First-principles data

amorphous Pd80Si20 with one added Zr atom, geometry-optimized from the largest cavities, site average | r²SCAN (remark: a learned potential made the glass) | QB(Zr) at the TS of the lowest-Ea hop: 1.81 e | Bader volume of Zr at the saddle point of the lowest-barrier hop: 12.6 Å³ | magnetic moment of Zr at the easiest hop's saddle: 0 μ_B | nearest-neighbor distance of Zr at the saddle point of the lowest-barrier hop: 2.54 angstrom